Relaxed structures from a DFT study of S on O's site near the interface of amorphous Al2O3 on monolayer MoS2

They can include metastable forms and reference structures, such as a clean host or a free molecule. Learned potentials proposed many of the starting structures, and made any amorphous part.

A periodic cell (Al60H8Mo16O93S33, charge +2), relaxed in HSE06+D3(BJ):
210
Lattice="12.6898 0 0 0 10.9897 0 0 0 19.6064" pbc="T T T"
S 0.45 7.603 1.543
S 0.413 2.116 1.629
S 3.629 2.113 1.552
S 6.796 2.109 1.555
S 9.96 2.106 1.57
S 2.027 4.847 1.567
S 5.21 4.853 1.556
S 8.379 4.853 1.561
S 11.552 4.856 1.562
S 3.635 7.59 1.553
S 6.795 7.599 1.571
S 9.953 7.611 1.566
S 2.053 10.347 1.572
S 5.222 10.341 1.558
S 8.376 10.344 1.574
S 11.511 10.35 1.589
Mo 2.044 1.2 3.093
Mo 5.209 1.191 3.09
Mo 8.372 1.192 3.102
Mo 11.533 1.183 3.125
Mo 3.626 3.938 3.096
Mo 6.792 3.936 3.099
Mo 9.965 3.945 3.104
Mo 0.444 3.954 3.123
Mo 2.039 6.689 3.087
Mo 5.209 6.675 3.103
Mo 8.379 6.678 3.103
Mo 11.553 6.696 3.085
Mo 0.435 9.429 3.088
Mo 3.639 9.419 3.091
Mo 6.795 9.431 3.112
Mo 9.954 9.431 3.124
S 0.453 2.103 4.644
S 3.63 2.105 4.623
S 6.784 2.107 4.639
S 9.952 2.117 4.636
S 5.207 4.845 4.639
S 8.376 4.847 4.643
S 2.046 4.866 4.639
S 11.546 4.889 4.623
S 0.454 7.602 4.62
S 3.621 7.595 4.635
S 6.794 7.593 4.647
S 9.969 7.59 4.641
S 2.034 10.338 4.585
S 5.204 10.353 4.637
S 11.552 10.336 4.654
S 8.371 10.357 4.656
H 2.079 10.755 6.619
H 8.259 7.144 6.856
H 9.03 0.794 7.006
O 11.598 3.361 7.08
H 3.154 2.262 7.389
O 2.205 2.605 7.447
O 11.784 6.616 7.463
O 2.251 10.931 7.556
O 9.404 1.337 7.699
Al 12.014 4.869 7.744
O 8.563 6.92 7.746
O 4.752 2.039 7.806
O 12.284 0.606 7.927
Al 11.094 1.976 7.947
O 0.802 8.866 7.913
O 10.576 9.115 7.875
O 3.95 4.811 8.031
O 1.064 5.283 8.017
Al 10.329 7.455 8.034
O 6.721 4.548 8.058
Al 1.236 1.323 8.323
Al 0.84 7.099 8.256
O 2.781 7.533 8.311
Al 12.066 9.839 8.3
Al 5.328 3.592 8.397
Al 2.328 4.125 8.36
Al 2.582 9.362 8.448
O 4.606 9.885 8.406
O 5.703 7.126 8.581
Al 5.265 0.606 8.667
Al 7.192 6.05 8.666
Al 4.058 6.412 8.752
O 6.934 1.054 9.135
Al 5.584 8.727 9.339
Al 8.702 1.483 9.408
O 0.367 2.7 9.39
S 10.416 4.985 9.479
O 10.46 2.342 9.569
O 10.318 6.756 9.748
O 2.218 1.083 9.764
O 2.691 3.817 10.049
O 0.317 7.196 9.978
O 12.147 9.767 10.116
O 5.323 3.416 10.208
O 6.952 9.297 10.213
O 2.254 9.605 10.225
O 9.444 0.044 10.275
O 4.87 0.601 10.441
O 7.612 6.142 10.41
O 3.81 6.109 10.509
Al 1.726 2.527 10.644
O 8.008 2.502 10.711
Al 6.239 1.898 10.84
Al 11.753 2.708 10.756
Al 3.186 0.147 10.925
O 4.72 8.517 10.86
Al 0.771 8.716 10.861
Al 11.061 10.807 10.998
Al 4.046 4.394 11.102
Al 11.68 6.646 11.078
Al 8.269 10.009 11.093
O 12.184 1.076 11.441
Al 8.835 6.992 11.516
Al 3.52 7.493 11.613
O 9.264 8.661 11.706
Al 5.682 9.823 11.793
O 0.526 3.124 11.862
Al 6.804 5.462 11.852
O 7.099 0.008 12.047
O 10.588 3.404 12.026
O 2.532 1.555 12.115
Al 8.858 3.013 12.124
O 1.837 7.857 12.114
O 12.623 5.571 12.227
O 10.263 6.187 12.171
O 12.064 8.13 12.221
O 5.274 4.874 12.399
O 3.964 10.306 12.365
O 5.898 2.152 12.621
O 2.918 4.152 12.573
O 7.697 4.19 12.718
O 10.564 10.501 12.663
Al 0.669 1.47 12.854
O 7.7 6.646 12.852
Al 1.058 4.286 13.128
Al 10.972 4.799 13.086
O 8.858 1.652 13.212
Al 0.663 6.971 13.17
O 4.071 7.026 13.245
Al 10.66 8.832 13.226
O 6.227 8.866 13.206
Al 7.104 1.092 13.62
Al 3.187 2.549 13.637
O 1.33 10.865 13.609
Al 10.308 0.859 13.745
Al 6.052 3.626 13.768
Al 3.092 10.657 13.791
Al 3.587 5.404 13.906
O 1.728 5.726 14.029
O 11.976 1.397 14.084
O 1.453 2.708 14.143
Al 8.083 5.522 14.174
Al 4.925 8.237 14.183
O 12.213 4.245 14.308
O 9.643 4.64 14.294
O 4.302 3.703 14.525
O 9.45 8.354 14.502
O 3.695 1.095 14.603
O 12.261 7 14.619
O 6.886 2.428 14.832
O 6.531 5.058 14.833
Al 7.472 8.986 14.768
O 3.631 9.334 14.847
O 11.695 9.535 14.811
O 6.991 10.742 14.809
Al 0.25 10.766 15.008
O 9.795 0.264 15.261
Al 12.567 2.661 15.385
O 6.032 8.108 15.517
Al 12.678 5.481 15.714
O 3.791 5.827 15.661
O 8.399 6.336 15.803
Al 9.981 7.011 15.887
Al 9.859 4.196 16.035
Al 12.566 8.184 15.962
O 1.16 9.431 16.029
Al 10.038 9.667 16.093
O 0.5 1.089 16.203
O 10.782 2.678 16.223
Al 4.085 1.228 16.344
Al 4.273 4.241 16.412
O 10.953 5.561 16.372
Al 2.874 9.362 16.44
O 8.268 9.431 16.428
O 0.618 3.949 16.502
Al 6.977 2.559 16.601
Al 7.011 5.289 16.63
O 0.986 6.784 16.637
Al 9.84 1.255 16.717
O 3.297 2.742 16.733
Al 7.074 10.83 16.656
O 8.295 3.932 16.785
O 10.927 8.205 16.756
O 5.726 1.109 16.851
Al 2.713 6.461 16.933
O 5.838 3.882 17.049
O 3.001 0.005 17.145
O 8.147 1.259 17.161
Al 5.565 7.91 17.2
O 3.634 7.993 17.262
Al 1.964 3.566 17.535
O 10.577 10.837 17.507
Al 1.368 0.603 17.637
O 6.251 6.455 17.685
O 5.984 9.601 17.719
O 2.94 4.97 17.823
H 11.366 10.686 18.063
H 5.514 10.033 18.437
O 1.514 2.166 18.532
O 0.347 10.544 18.528
H 0.601 10.053 19.306
H 0.98 2.209 19.35

A periodic cell (Al60H8Mo16O93S33, charge +1, net moment 1 μB), relaxed in HSE06+D3(BJ):
210
Lattice="12.6898 0 0 0 10.9897 0 0 0 19.6064" pbc="T T T"
S 3.57 1.922 1.548
S 6.733 1.92 1.546
S 5.149 4.665 1.545
S 8.317 4.666 1.544
S 11.494 4.669 1.546
S 0.392 7.42 1.531
S 3.573 7.406 1.544
S 9.893 7.426 1.545
S 0.358 1.929 1.614
S 9.902 1.919 1.558
S 1.967 4.662 1.558
S 6.732 7.412 1.553
S 1.995 10.157 1.568
S 5.156 10.158 1.55
S 8.316 10.159 1.554
S 11.459 10.164 1.57
Mo 1.982 1.013 3.087
Mo 5.149 1.003 3.085
Mo 8.312 1.002 3.087
Mo 11.477 0.996 3.111
Mo 0.383 3.768 3.112
Mo 3.565 3.75 3.087
Mo 6.733 3.751 3.087
Mo 9.904 3.761 3.088
Mo 1.978 6.503 3.078
Mo 5.149 6.489 3.09
Mo 8.318 6.494 3.083
Mo 11.493 6.51 3.068
Mo 0.374 9.243 3.078
Mo 3.578 9.232 3.087
Mo 6.737 9.245 3.094
Mo 9.895 9.247 3.103
S 0.39 1.921 4.637
S 3.569 1.918 4.617
S 6.729 1.921 4.628
S 9.891 1.93 4.62
S 1.983 4.68 4.628
S 5.149 4.659 4.628
S 8.317 4.666 4.627
S 11.483 4.708 4.61
S 0.39 7.416 4.61
S 3.562 7.405 4.626
S 6.735 7.408 4.629
S 9.908 7.408 4.62
S 1.97 10.149 4.583
S 5.15 10.163 4.628
S 8.312 10.165 4.639
S 11.489 10.151 4.639
H 2.038 10.721 6.613
H 8.381 7.044 6.836
H 8.97 1.731 6.964
O 11.608 3.369 7.143
H 3.182 2.308 7.386
O 2.222 2.641 7.427
O 2.283 10.939 7.522
O 11.728 6.629 7.565
O 12.346 0.622 7.845
O 9.428 1.616 7.796
O 4.729 2.065 7.797
Al 12.02 4.887 7.812
O 8.584 6.903 7.768
O 10.592 9.139 7.759
O 0.8 8.892 7.882
O 6.701 4.571 8.022
O 3.943 4.841 8.039
O 1.075 5.324 8.009
Al 11.209 1.999 8.099
Al 10.306 7.523 8.203
Al 1.287 1.329 8.293
Al 0.804 7.133 8.277
O 2.771 7.566 8.323
Al 12.055 9.868 8.25
Al 5.317 3.616 8.399
Al 2.32 4.15 8.368
O 4.589 9.906 8.406
Al 2.558 9.38 8.462
Al 7.183 6.07 8.644
O 5.686 7.151 8.582
Al 5.212 0.626 8.673
Al 4.039 6.443 8.763
O 6.879 1.065 9.112
Al 8.63 1.366 9.412
O 0.385 2.692 9.363
Al 5.554 8.745 9.351
S 10.7 4.778 9.634
O 2.292 1.128 9.728
O 10.677 1.807 9.825
O 10.181 7.188 9.954
O 0.288 7.273 9.983
O 2.693 3.843 10.056
O 12.095 9.891 10.056
O 5.319 3.422 10.202
O 2.197 9.665 10.226
O 9.319 10.887 10.171
O 6.891 9.307 10.278
O 7.615 6.16 10.365
O 4.864 0.593 10.462
O 3.779 6.149 10.515
Al 1.741 2.531 10.641
O 8.048 2.487 10.676
Al 11.044 0.118 10.815
Al 11.838 2.743 10.834
O 4.644 8.572 10.846
Al 3.165 0.164 10.935
Al 6.239 1.902 10.853
Al 0.67 8.81 10.867
Al 11.611 6.659 11.026
Al 4.057 4.441 11.102
Al 8.219 10.009 11.16
Al 8.916 7.049 11.404
O 12.417 1.094 11.482
Al 3.461 7.545 11.61
Al 6.841 5.532 11.824
Al 5.643 9.886 11.761
O 0.584 3.227 11.855
O 9.176 8.728 11.883
O 7.05 0.104 12.026
O 2.571 1.621 12.117
Al 8.864 3.041 12.101
O 10.621 3.349 12.105
O 1.791 7.937 12.117
O 12.617 5.642 12.241
O 10.249 6.183 12.204
O 12.016 8.207 12.208
O 5.309 4.937 12.363
O 3.939 10.342 12.383
O 10.571 10.681 12.532
O 5.879 2.23 12.621
O 2.937 4.251 12.587
O 7.721 4.236 12.678
O 7.739 6.707 12.792
Al 0.741 1.533 12.895
Al 1.071 4.38 13.123
Al 10.982 4.827 13.09
Al 10.59 8.991 13.107
O 8.826 1.708 13.215
Al 0.6 7.063 13.15
O 4.053 7.098 13.242
O 6.22 8.947 13.182
Al 7.085 1.17 13.618
Al 3.226 2.638 13.632
Al 10.331 0.965 13.7
Al 6.073 3.723 13.742
O 1.383 10.956 13.681
Al 3.127 10.74 13.826
Al 3.558 5.497 13.921
O 12.007 1.476 14.102
O 1.493 2.794 14.148
Al 8.132 5.604 14.119
O 1.705 5.816 14.053
Al 4.93 8.311 14.162
O 12.234 4.309 14.316
O 9.655 4.666 14.299
O 4.322 3.808 14.528
O 9.478 8.504 14.508
O 3.744 1.188 14.612
O 12.244 7.084 14.634
O 6.874 2.514 14.827
O 6.579 5.147 14.801
Al 7.488 9.068 14.754
O 11.716 9.646 14.797
O 6.974 10.82 14.801
O 3.653 9.409 14.874
Al 0.252 10.876 15.03
O 9.807 0.355 15.216
Al 12.585 2.753 15.392
O 6.046 8.178 15.492
Al 0.025 5.573 15.696
O 3.799 5.92 15.67
O 8.453 6.432 15.747
Al 10.048 7.093 15.826
Al 12.574 8.289 15.948
Al 9.884 4.279 16.036
Al 10.05 9.74 16.027
O 1.162 9.538 16.086
O 0.522 1.198 16.226
O 10.805 2.761 16.234
Al 4.112 1.324 16.354
Al 4.301 4.333 16.399
O 10.985 5.636 16.366
O 8.275 9.533 16.418
O 0.648 4.044 16.506
Al 2.885 9.449 16.458
Al 6.999 2.658 16.59
Al 7.054 5.391 16.589
O 1.008 6.886 16.632
Al 7.092 10.923 16.642
Al 9.858 1.329 16.679
O 3.325 2.839 16.746
O 10.944 8.294 16.742
O 8.317 4.03 16.787
O 5.749 1.206 16.872
Al 2.726 6.555 16.945
O 5.865 3.989 17.033
O 8.169 1.353 17.137
O 3.025 0.098 17.159
Al 5.59 7.996 17.177
O 3.654 8.082 17.279
Al 1.989 3.666 17.544
O 10.597 10.915 17.463
Al 1.391 0.701 17.646
O 6.302 6.553 17.66
O 5.993 9.689 17.7
O 2.955 5.072 17.845
H 11.37 10.77 18.037
H 5.491 10.124 18.393
O 1.547 2.268 18.549
O 0.353 10.707 18.591
H 0.982 2.286 19.343
H 0.634 10.084 19.256

A periodic cell (Al60H8Mo16O93S33), relaxed in HSE06+D3(BJ):
210
Lattice="12.6898 0 0 0 10.9897 0 0 0 19.6064" pbc="T T T"
S 3.523 1.862 1.544
S 6.684 1.86 1.538
S 9.857 1.858 1.547
S 5.096 4.603 1.54
S 8.268 4.605 1.534
S 11.45 4.606 1.537
S 3.521 7.343 1.54
S 0.347 7.355 1.524
S 6.681 7.351 1.545
S 9.846 7.364 1.534
S 5.106 10.095 1.544
S 8.268 10.098 1.543
S 0.318 1.873 1.602
S 1.917 4.598 1.565
S 1.949 10.093 1.564
S 11.416 10.102 1.558
Mo 5.103 0.941 3.079
Mo 8.266 0.941 3.076
Mo 11.434 0.936 3.099
Mo 1.935 0.951 3.081
Mo 0.333 3.706 3.113
Mo 3.516 3.688 3.088
Mo 6.684 3.689 3.079
Mo 9.857 3.701 3.076
Mo 1.929 6.44 3.077
Mo 5.1 6.428 3.084
Mo 8.27 6.434 3.073
Mo 11.444 6.447 3.057
Mo 0.326 9.18 3.071
Mo 3.53 9.169 3.084
Mo 6.689 9.183 3.085
Mo 9.849 9.187 3.091
S 0.343 1.858 4.632
S 3.522 1.852 4.613
S 6.684 1.858 4.619
S 9.846 1.87 4.609
S 1.933 4.617 4.632
S 5.103 4.599 4.624
S 8.271 4.606 4.617
S 11.429 4.646 4.603
S 3.515 7.342 4.624
S 6.688 7.347 4.62
S 9.86 7.348 4.609
S 0.336 7.354 4.606
S 1.919 10.087 4.579
S 5.104 10.101 4.623
S 8.268 10.105 4.628
S 11.442 10.092 4.628
H 2.034 10.643 6.618
H 8.48 6.92 6.828
H 9.049 1.83 6.988
O 11.661 3.359 7.095
H 3.251 2.284 7.378
O 2.289 2.606 7.408
O 2.329 10.886 7.505
O 11.72 6.591 7.627
O 10.631 9.121 7.699
O 12.399 0.597 7.804
O 9.496 1.655 7.814
O 4.784 2.026 7.795
O 8.617 6.865 7.78
Al 12.045 4.842 7.871
O 0.82 8.86 7.878
O 6.719 4.553 8.035
O 1.112 5.307 8.003
Al 11.31 2.018 8.127
O 3.96 4.804 8.061
Al 12.075 9.856 8.23
Al 1.348 1.287 8.268
Al 0.794 7.103 8.291
O 2.796 7.543 8.33
Al 10.316 7.542 8.272
Al 5.34 3.585 8.412
Al 2.327 4.106 8.382
O 4.628 9.878 8.422
Al 2.566 9.342 8.478
O 5.699 7.122 8.605
Al 5.257 0.592 8.69
Al 7.211 6.055 8.652
Al 4.049 6.412 8.774
O 6.921 1.048 9.134
O 0.453 2.621 9.284
Al 8.692 1.359 9.416
Al 5.565 8.711 9.383
O 2.36 1.094 9.711
O 10.74 1.727 9.836
S 10.946 4.652 9.766
O 0.289 7.265 9.995
O 10.151 7.39 10.009
O 12.123 9.893 10.034
O 2.704 3.807 10.075
O 5.325 3.373 10.204
O 2.208 9.638 10.241
O 9.338 10.864 10.172
O 6.897 9.297 10.305
O 7.651 6.177 10.361
O 4.903 0.535 10.484
O 3.78 6.135 10.527
Al 1.734 2.477 10.619
O 8.09 2.485 10.679
Al 11.096 0.135 10.799
Al 11.833 2.809 10.8
Al 3.186 0.133 10.939
Al 6.284 1.873 10.86
Al 11.547 6.567 10.913
O 4.65 8.553 10.881
Al 0.651 8.793 10.882
Al 4.072 4.429 11.105
Al 8.226 10.028 11.169
O 12.508 1.107 11.448
Al 8.95 7.125 11.394
Al 3.458 7.52 11.634
O 0.609 3.245 11.828
Al 6.889 5.555 11.81
Al 5.647 9.909 11.753
O 7.053 0.136 12.019
O 9.139 8.79 11.988
O 2.609 1.635 12.116
Al 8.882 3.04 12.113
O 1.792 7.91 12.133
O 10.636 3.281 12.2
O 10.236 6.191 12.201
O 12.032 8.268 12.237
O 5.362 4.933 12.313
O 12.595 5.657 12.255
O 3.945 10.344 12.411
O 10.624 10.738 12.525
O 5.896 2.242 12.62
O 2.937 4.317 12.61
O 7.752 4.254 12.689
O 7.746 6.736 12.794
Al 0.757 1.556 12.887
Al 1.051 4.406 13.098
Al 10.982 4.836 13.082
Al 0.525 7.1 13.133
Al 10.605 9.047 13.11
O 8.809 1.713 13.237
O 6.225 8.979 13.186
O 4.044 7.092 13.303
Al 7.085 1.189 13.625
Al 3.233 2.662 13.605
Al 10.352 1.022 13.685
Al 6.117 3.756 13.692
O 1.407 10.988 13.698
Al 3.145 10.783 13.848
Al 3.461 5.533 13.986
O 12.038 1.494 14.107
O 1.511 2.823 14.133
Al 8.153 5.644 14.12
O 1.638 5.837 14.1
Al 4.934 8.353 14.16
O 12.233 4.314 14.314
O 9.672 4.706 14.316
O 4.364 3.828 14.477
O 9.505 8.548 14.531
O 3.745 1.241 14.643
O 12.181 7.109 14.646
O 6.875 2.55 14.828
O 6.594 5.174 14.816
Al 7.504 9.089 14.752
O 11.746 9.674 14.812
O 6.967 10.843 14.805
O 3.669 9.451 14.897
Al 0.262 10.92 15.033
O 9.839 0.377 15.204
Al 12.622 2.788 15.388
O 6.05 8.192 15.49
Al 0.074 5.601 15.668
O 8.497 6.474 15.744
O 3.698 5.819 15.785
Al 10.127 7.102 15.782
Al 9.937 4.303 16.04
Al 12.584 8.329 15.952
Al 10.054 9.753 16.026
O 1.172 9.59 16.125
O 0.543 1.237 16.229
O 10.836 2.777 16.238
Al 4.459 4.281 16.243
Al 4.113 1.378 16.39
O 11.033 5.646 16.383
O 8.273 9.572 16.422
O 0.704 4.074 16.48
Al 2.895 9.475 16.475
Al 7.051 2.691 16.585
Al 7.123 5.438 16.598
O 1.01 6.953 16.605
Al 7.095 10.954 16.639
Al 9.885 1.347 16.666
O 3.393 2.954 16.797
O 8.369 4.061 16.791
O 10.957 8.319 16.752
O 5.761 1.249 16.881
O 8.193 1.377 17.124
O 5.937 4.023 17.057
Al 2.683 6.561 17.075
O 3.037 0.141 17.181
Al 5.6 8.019 17.177
O 3.665 8.095 17.286
O 10.598 10.936 17.471
Al 2.014 3.768 17.593
Al 1.393 0.738 17.653
O 6.344 6.591 17.661
O 5.989 9.719 17.695
H 11.379 10.8 18.036
O 2.688 5.23 18.162
H 5.479 10.153 18.383
O 1.568 2.31 18.539
O 0.349 10.778 18.629
H 0.622 10.069 19.206
H 1.011 2.327 19.335

A periodic cell (Al60H8Mo16O93S33, charge +3, net moment 1 μB), relaxed in HSE06+D3(BJ):
210
Lattice="12.6898 0 0 0 10.9897 0 0 0 19.6064" pbc="T T T"
S 0.439 7.554 1.539
S 0.402 2.06 1.629
S 3.614 2.06 1.556
S 6.78 2.057 1.559
S 9.947 2.053 1.569
S 2.015 4.796 1.569
S 5.195 4.803 1.556
S 8.363 4.803 1.558
S 11.541 4.803 1.556
S 3.62 7.543 1.554
S 6.779 7.55 1.569
S 9.94 7.561 1.561
S 2.04 10.294 1.573
S 5.204 10.293 1.563
S 8.362 10.295 1.574
S 11.503 10.298 1.585
Mo 2.029 1.146 3.094
Mo 5.194 1.141 3.092
Mo 8.357 1.143 3.1
Mo 11.519 1.131 3.121
Mo 0.428 3.902 3.119
Mo 3.611 3.888 3.095
Mo 6.777 3.889 3.095
Mo 9.951 3.894 3.096
Mo 2.025 6.637 3.084
Mo 5.194 6.626 3.099
Mo 8.363 6.629 3.095
Mo 11.539 6.644 3.075
Mo 0.421 9.379 3.082
Mo 3.622 9.369 3.094
Mo 6.78 9.381 3.107
Mo 9.942 9.38 3.116
S 0.437 2.055 4.636
S 3.615 2.054 4.619
S 6.772 2.059 4.633
S 9.94 2.07 4.625
S 2.031 4.815 4.631
S 5.195 4.797 4.633
S 8.362 4.8 4.632
S 11.53 4.837 4.608
S 3.608 7.542 4.63
S 6.781 7.543 4.637
S 9.957 7.539 4.627
S 0.438 7.551 4.608
S 2.017 10.283 4.583
S 5.192 10.301 4.633
S 8.359 10.303 4.646
S 11.539 10.283 4.645
H 2.041 10.743 6.628
H 8.253 7.205 6.885
H 9.124 0.655 7.092
O 11.606 3.374 7.065
H 3.17 2.274 7.396
O 2.218 2.618 7.437
O 11.79 6.61 7.454
O 2.259 10.942 7.548
O 9.43 1.331 7.697
O 4.763 2.054 7.794
Al 12.026 4.867 7.775
O 8.573 6.938 7.755
O 10.592 9.121 7.843
O 12.298 0.616 7.913
O 0.813 8.875 7.896
Al 11.116 1.991 7.958
O 6.731 4.567 8.047
O 3.962 4.826 8.025
O 1.078 5.292 8.015
Al 10.346 7.46 8.041
Al 1.248 1.337 8.321
Al 0.854 7.109 8.259
O 2.793 7.545 8.306
Al 12.078 9.848 8.297
Al 5.341 3.607 8.399
Al 2.343 4.136 8.36
O 4.613 9.9 8.403
Al 2.596 9.375 8.452
O 5.714 7.142 8.58
Al 5.276 0.624 8.669
Al 7.201 6.063 8.676
Al 4.07 6.425 8.755
O 6.945 1.074 9.129
Al 5.592 8.743 9.343
Al 8.712 1.503 9.411
O 0.366 2.714 9.378
S 10.417 4.991 9.485
O 10.461 2.381 9.564
O 10.334 6.765 9.747
O 2.228 1.101 9.758
O 2.699 3.827 10.047
O 0.322 7.213 9.974
O 12.151 9.78 10.107
O 5.332 3.432 10.206
O 6.96 9.316 10.213
O 2.257 9.623 10.221
O 9.454 0.063 10.275
O 4.876 0.621 10.439
O 7.618 6.157 10.418
O 3.818 6.12 10.508
Al 1.728 2.541 10.643
O 8.014 2.517 10.716
Al 6.247 1.913 10.847
Al 11.753 2.728 10.762
Al 3.192 0.164 10.925
O 4.725 8.533 10.86
Al 0.778 8.732 10.862
Al 11.068 10.816 11.001
Al 4.053 4.407 11.105
Al 11.685 6.667 11.081
Al 8.274 10.03 11.095
O 12.188 1.092 11.436
Al 8.834 7.013 11.53
Al 3.528 7.505 11.614
O 9.269 8.68 11.709
Al 5.686 9.84 11.797
O 0.528 3.142 11.857
Al 6.806 5.48 11.86
O 7.101 0.027 12.047
O 10.589 3.42 12.033
O 2.53 1.566 12.114
Al 8.859 3.03 12.133
O 1.845 7.872 12.11
O 12.628 5.589 12.225
O 10.267 6.208 12.174
O 12.072 8.15 12.218
O 5.276 4.889 12.403
O 3.969 10.324 12.365
O 5.9 2.169 12.625
O 2.922 4.164 12.572
O 7.698 4.208 12.726
O 10.572 10.517 12.667
Al 0.673 1.484 12.855
O 7.699 6.666 12.862
Al 1.06 4.303 13.125
Al 10.972 4.819 13.088
O 8.859 1.668 13.219
Al 0.672 6.986 13.167
O 4.074 7.04 13.247
Al 10.67 8.849 13.23
O 6.227 8.886 13.212
Al 7.104 1.109 13.624
Al 3.189 2.565 13.637
O 1.333 10.879 13.622
Al 10.31 0.876 13.745
Al 6.056 3.644 13.771
Al 3.095 10.674 13.79
Al 3.589 5.419 13.908
O 1.732 5.741 14.03
O 11.979 1.412 14.086
O 1.454 2.726 14.14
Al 8.083 5.541 14.183
Al 4.924 8.252 14.185
O 12.215 4.265 14.306
O 9.645 4.664 14.299
O 4.305 3.719 14.528
O 9.46 8.376 14.512
O 3.697 1.111 14.606
O 12.269 7.022 14.615
O 6.886 2.446 14.838
O 6.532 5.075 14.844
Al 7.47 9.004 14.772
O 3.617 9.342 14.847
O 11.713 9.549 14.811
O 6.993 10.761 14.813
Al 0.244 10.8 15.014
O 9.805 0.279 15.264
Al 12.568 2.687 15.383
O 6.03 8.121 15.519
Al 12.683 5.505 15.709
O 3.793 5.841 15.667
O 8.401 6.358 15.811
Al 9.984 7.032 15.891
Al 9.864 4.22 16.038
Al 12.567 8.208 15.953
O 1.144 9.477 16.101
Al 10.035 9.684 16.099
O 0.501 1.121 16.207
O 10.785 2.701 16.222
Al 4.09 1.25 16.344
Al 4.286 4.256 16.405
O 10.959 5.585 16.374
Al 2.876 9.38 16.443
O 8.267 9.449 16.436
O 0.621 3.975 16.5
Al 6.981 2.581 16.605
Al 7.017 5.312 16.64
O 0.991 6.814 16.635
Al 9.841 1.279 16.713
O 3.305 2.764 16.737
Al 7.078 10.852 16.658
O 8.301 3.954 16.795
O 10.934 8.229 16.763
O 5.728 1.128 16.863
Al 2.716 6.479 16.936
O 5.843 3.904 17.063
O 3.011 0.022 17.156
O 8.151 1.28 17.165
Al 5.57 7.929 17.202
O 3.636 8.014 17.272
Al 1.968 3.59 17.527
O 10.575 10.865 17.519
Al 1.373 0.616 17.63
O 6.262 6.48 17.703
O 5.987 9.624 17.724
O 2.932 4.996 17.842
H 11.371 10.743 18.069
H 5.444 10.088 18.364
O 1.52 2.187 18.527
O 0.353 10.667 18.651
H 0.559 9.799 18.989
H 0.957 2.221 19.319
